DFT results

[r2SCAN] AgGaCr4S8 (space group F-43m): modulus of elasticity in shear = 37 GPa, E = 99 GPa